[r2SCAN] K3Ta2AsSe11 (Cc): a = 15.061 Å, b = 13.208 Å, cell parameter along the c axis = 10.045 Å, unit-cell angle β = 99.93 °